Simulation summary

* triclinic Ga3Fe3Si2 (space group P-1, #2), (01-2) surface: DFT-r2SCAN surface energy γ 1.3 J/m2
* InAsSe (space group Pnma): r2SCAN+rVV10 theoretical density 5.56 g/cm^3, decomposition energy (negative if stable) 41 meV atom⁻¹, atomisation energy per atom 3.22 eV per atom
* orthorhombic SnCaBa (space group Pnma, #62), (101) surface: the study of adsorption in HSE06+D4 (starting from r2SCAN+rVV10's structures) E_ads(S) from HSE06+D4 -2.44 eV
* orthorhombic LiRb2PO4 (space group Cmc21, #36): r2SCAN+rVV10 enthalpy of formation -2.5 eV per atom